We ran r²SCAN on a freestanding sheet of ordered InSe₀.₇₅S₀.₂₅ (+2.4% equibiaxial in-plane strain) (remark: doubtful) and found that its ionization potential is 6.14 eV.
We ran PBEsol on a sheet of SnPtS2Se2 (+0.5% uniaxial strain in its plane, at right angles to a shortest lattice vector) (remark: doubtful) and found that its ionization potential is 5.41 eV.
We ran PW91 on a sheet of Zr3Cl4F2 (+0.75% uniaxial strain in its plane, at right angles to a shortest lattice vector) and found that its ionization potential is 4.10 eV.
We ran RPBE+D3 on a freestanding sheet of sodium tetrachlorobismuthate (NaBiCl₄) and found that its ionization potential is 7.40 eV.
We ran rVV10 on a sheet of W2MoS6 (-0.5% biaxial strain in its plane) and found that its ionization potential is 5.89 eV.
We ran r2SCAN+rVV10 on a freestanding sheet of PtZrS₄ and found that its ionization potential is 6.32 eV.
When a freestanding sheet of ordered GaTe₀.₅Se₀.₂₅S₀.₂₅ is calculated with r²SCAN (remark: doubtful), the ionization potential is 5.12 eV.
We ran r²SCAN on a freestanding sheet of tin diselenide (SnSe₂) and found that its ionization potential is 6.36 eV.